CaIrZn3 (space group Cmcm) by DFT (r2SCAN) → ⟨V_Bader⟩(Ca) 13.9 Å3, ⟨V_Bader⟩(Ir) 22.9 Å3, ⟨V_Bader⟩(Zn) 17.7 Å3
AlGa5Ti6 (space group C2/m, #12) by DFT (r2SCAN) → ⟨V_Bader⟩(Ti) 12.1 Å3, ⟨V_Bader⟩(Ga) 19.5 Å3, ⟨V_Bader⟩(Al) 16.1 Å3
PdNi3Ti2HfAs4 (space group Pm, #6) by DFT (r2SCAN) → ⟨V_Bader⟩(Hf) 13.5 Å3, ⟨V_Bader⟩(Ti) 10.3 Å3, ⟨V_Bader⟩(Ni) 12.7 Å3, ⟨V_Bader⟩(Pd) 17.6 Å3, ⟨V_Bader⟩(As) 20.2 Å3
AuIrZr4 (space group F-43m, #216) by DFT (r2SCAN) → ⟨V_Bader⟩(Zr) 17.3 Å3, ⟨V_Bader⟩(Ir) 28.7 Å3, ⟨V_Bader⟩(Au) 27.7 Å3
KFrN4 (space group I4_1/amd, #141) by DFT (r2SCAN) → ⟨V_Bader⟩(Fr) 43.5 Å3, ⟨V_Bader⟩(K) 20.3 Å3, ⟨V_Bader⟩(N) 19.1 Å3
Sc6Ge2Te3S (space group C2/m, #12) by DFT (r2SCAN) → ⟨V_Bader⟩(Sc) 11.9 Å3, ⟨V_Bader⟩(Ge) 31.7 Å3, ⟨V_Bader⟩(Te) 36.7 Å3, ⟨V_Bader⟩(S) 27.4 Å3
TlAg2AsSe4 (space group I222) by r2SCAN+rVV10 → ⟨V_Bader⟩(Tl) 28.6 Å3, ⟨V_Bader⟩(Ag) 21.9 Å3, ⟨V_Bader⟩(As) 17.4 Å3, ⟨V_Bader⟩(Se) 29.2 Å3
WNi14Ga (space group P4/mmm) by DFT (r2SCAN) → ⟨V_Bader⟩(W) 13.2 Å3, ⟨V_Bader⟩(Ni) 10.8 Å3, ⟨V_Bader⟩(Ga) 10.8 Å3
Li4O18 (space group P2_1/c, #14) by DFT (r2SCAN) → ⟨V_Bader⟩(Li) 3.3 Å3, ⟨V_Bader⟩(O) 15.8 Å3
FeCo2Se4 (space group C2/m, #12) by DFT (r2SCAN) → ⟨V_Bader⟩(Co) 10.3 Å3, ⟨V_Bader⟩(Fe) 11.1 Å3, ⟨V_Bader⟩(Se) 22.5 Å3
RbPb2PuBr8 (space group P2/m) by r2SCAN+U → ⟨V_Bader⟩(Rb) 28.5 Å3, ⟨V_Bader⟩(Pb) 26.7 Å3, ⟨V_Bader⟩(Pu) 21.8 Å3, ⟨V_Bader⟩(Br) 42.9 Å3
CsScC2O6 (space group C2/c, #15) by DFT (r2SCAN) → ⟨V_Bader⟩(Cs) 33.8 Å3, ⟨V_Bader⟩(Sc) 8.6 Å3, ⟨V_Bader⟩(C) 3.1 Å3, ⟨V_Bader⟩(O) 15.7 Å3
RuNiCoW (space group Pmmm, #47) by DFT (r2SCAN) → ⟨V_Bader⟩(W) 13.6 Å3, ⟨V_Bader⟩(Co) 10.8 Å3, ⟨V_Bader⟩(Ni) 11.1 Å3, ⟨V_Bader⟩(Ru) 14.7 Å3
In4Rh4Y3 (space group Immm, #71) by DFT (r2SCAN) → ⟨V_Bader⟩(Y) 16.1 Å3, ⟨V_Bader⟩(Rh) 24.8 Å3, ⟨V_Bader⟩(In) 21.0 Å3
VCuO3 (space group Im-3, #204) by DFT (r2SCAN) → ⟨V_Bader⟩(Cu) 9.5 Å3, ⟨V_Bader⟩(V) 6.5 Å3, ⟨V_Bader⟩(O) 10.3 Å3
GaPd14Sc (space group P4/mmm, #123) by DFT (r2SCAN) → ⟨V_Bader⟩(Sc) 9.5 Å3, ⟨V_Bader⟩(Pd) 15.7 Å3, ⟨V_Bader⟩(Ga) 11.9 Å3
HfInMnS3 (space group Cmcm, #63) by DFT (r2SCAN) → ⟨V_Bader⟩(Mn) 12.3 Å3, ⟨V_Bader⟩(In) 25.9 Å3, ⟨V_Bader⟩(Hf) 12.4 Å3, ⟨V_Bader⟩(S) 25.0 Å3
NpCs2F8 (space group I4/mmm, #139) by r2SCAN+U → ⟨V_Bader⟩(Cs) 35.8 Å3, ⟨V_Bader⟩(Np) 13.2 Å3, ⟨V_Bader⟩(F) 15.6 Å3
Al3Mn2V3 (space group Immm, #71) by DFT (r2SCAN) → ⟨V_Bader⟩(V) 13.1 Å3, ⟨V_Bader⟩(Mn) 15.5 Å3, ⟨V_Bader⟩(Al) 13.9 Å3
Ag4Au3Zn (space group C2/m) by DFT (r2SCAN) → ⟨V_Bader⟩(Ag) 16.4 Å3, ⟨V_Bader⟩(Au) 19.0 Å3, ⟨V_Bader⟩(Zn) 13.2 Å3
Y8GeTe4Se3 (space group R-3m, #166) by r2SCAN+rVV10 → ⟨V_Bader⟩(Y) 16.7 Å3, ⟨V_Bader⟩(Ge) 34.6 Å3, ⟨V_Bader⟩(Te) 40.1 Å3, ⟨V_Bader⟩(Se) 32.1 Å3
Bi2Ga2In3 (space group C2/m, #12) by r2SCAN+rVV10 → ⟨V_Bader⟩(In) 26.9 Å3, ⟨V_Bader⟩(Ga) 20.8 Å3, ⟨V_Bader⟩(Bi) 35.0 Å3
Pr(HCO2)3 (space group R3m, #160) by DFT (r2SCAN) → ⟨V_Bader⟩(Pr) 16.8 Å3, ⟨V_Bader⟩(H) 4.7 Å3, ⟨V_Bader⟩(C) 5.9 Å3, ⟨V_Bader⟩(O) 14.3 Å3
CuAgGeSe3 (space group Cc, #9) by DFT (r2SCAN) → ⟨V_Bader⟩(Ag) 23.1 Å3, ⟨V_Bader⟩(Cu) 15.3 Å3, ⟨V_Bader⟩(Ge) 17.0 Å3, ⟨V_Bader⟩(Se) 28.6 Å3
Sc2Fe5AlB2 (space group P4/mbm) by DFT (r2SCAN) → ⟨V_Bader⟩(Sc) 9.8 Å3, ⟨V_Bader⟩(Fe) 13.9 Å3, ⟨V_Bader⟩(Al) 11.0 Å3, ⟨V_Bader⟩(B) 9.8 Å3
TaRb3Te2S2 (space group Fmm2, #42) by r2SCAN+rVV10 → ⟨V_Bader⟩(Rb) 30.3 Å3, ⟨V_Bader⟩(Ta) 16.8 Å3, ⟨V_Bader⟩(Te) 55.4 Å3, ⟨V_Bader⟩(S) 40.6 Å3
C13H8Cu2N3O4 (space group Cc, #9) by r2SCAN+rVV10 → ⟨V_Bader⟩(Cu) 14.0 Å3, ⟨V_Bader⟩(C) 10.0 Å3, ⟨V_Bader⟩(O) 15.0 Å3, ⟨V_Bader⟩(N) 15.6 Å3, ⟨V_Bader⟩(H) 5.8 Å3
Au2Cu2Hf (space group R-3m, #166) by DFT (r2SCAN) → ⟨V_Bader⟩(Hf) 13.1 Å3, ⟨V_Bader⟩(Cu) 12.4 Å3, ⟨V_Bader⟩(Au) 19.8 Å3
BaSiO3 (space group P2_1/c, #14) by DFT (r2SCAN) → ⟨V_Bader⟩(Ba) 24.1 Å3, ⟨V_Bader⟩(Si) 2.9 Å3, ⟨V_Bader⟩(O) 16.7 Å3
Cd2Cs3GeBr9 (space group P-3m1, #164) by r2SCAN+rVV10 → ⟨V_Bader⟩(Cs) 38.9 Å3, ⟨V_Bader⟩(Cd) 16.6 Å3, ⟨V_Bader⟩(Ge) 16.6 Å3, ⟨V_Bader⟩(Br) 36.8 Å3
In2ScY4 (space group R-3m, #166) by DFT (r2SCAN) → ⟨V_Bader⟩(Y) 22.7 Å3, ⟨V_Bader⟩(Sc) 18.0 Å3, ⟨V_Bader⟩(In) 45.8 Å3
MgYB5O10 (space group P2_1/c, #14) by DFT (r2SCAN) → ⟨V_Bader⟩(Y) 12.2 Å3, ⟨V_Bader⟩(Mg) 4.9 Å3, ⟨V_Bader⟩(B) 1.3 Å3, ⟨V_Bader⟩(O) 12.8 Å3